Simulation summary

VASP (LDA) run on GaN (Zn knock-on, strain −1.1%) finished: minimum electron kinetic energy for displacement (E_min) = 364 keV, vacancy–interstitial pair formation energy = 8.56 eV, barrier to recombination = 0.823 eV, relaxation volume of the defect pair = 11.6 Å³
VASP (LDA) run on Hg knocked out of GaP finished: minimum electron kinetic energy for displacement (E_min) = 599 keV, vacancy–interstitial pair formation energy = 5.02 eV, barrier to recombination = 0.0953 eV, relaxation volume of the defect pair = -3.93 Å³
PBEsol Born-Oppenheimer dynamics with relativistic knock-on kinematics run on GaAs (Ga knock-on, strain −1%) finished: minimum electron kinetic energy for displacement (E_min) = 197 keV
PBEsol Born-Oppenheimer dynamics with relativistic knock-on kinematics run on Tl knocked out of GaAs at −0.5% strain finished: minimum electron kinetic energy for displacement (E_min) = 511 keV
PBEsol Born-Oppenheimer dynamics with relativistic knock-on kinematics run on AlAs (Cd knock-on, strain −1%) finished: minimum electron kinetic energy for displacement (E_min) = 262 keV
VASP (LDA) run on In knocked out of AlP at −1% strain finished: minimum electron kinetic energy for displacement (E_min) = 476 keV, vacancy–interstitial pair formation energy = 6.33 eV, barrier to recombination = 0.478 eV, relaxation volume of the defect pair = -6.01 Å³
PBEsol Born-Oppenheimer dynamics with relativistic knock-on kinematics run on Sn displaced from its lattice site in Ge at +1.5% strain finished: minimum electron kinetic energy for displacement (E_min) = 338 keV